the (10-12) Sc5Ge3 surface [P63/mcm] was studied in r2SCAN, where its work function φ equals 3.72 eV. the (010) Zr2CuSi4 surface [Cmcm] was studied in r2SCAN, where its work function φ equals 4.10 eV. Within r2SCAN, the (21-30) Hf5Al3C surface [P63/mcm] is found to have a work function φ of 4.55 eV. the (110) La2InO surface [Cmcm] was studied in r2SCAN, where its work function φ equals 2.51 eV.